Computed values

InSbSeTe2, sheet / GGA-PBE / lowest zone-center optical phonon frequency (negative if imaginary) 19.69 cm-1